First-principles data

[r²SCAN] Ta44PdB90 (C2/m): formation energy = -0.66 eV/atom